Calculated properties

HSEsol gives Y4NiRu3Ga [Cm] (remark: doubtful: it includes the strain energy of another functional's geometry) an energy of mixing from Y4Ni4Ga and Y4Ru4Ga in the C2/m structure of -10.31 meV/atom.

mBEEF predicts that Y4Ni3RuGa [Cm] (remark: doubtful: it includes the strain energy of another functional's geometry) has an energy of mixing from Y4Ni4Ga and Y4Ru4Ga in the C2/m structure of -14.55 meV/atom.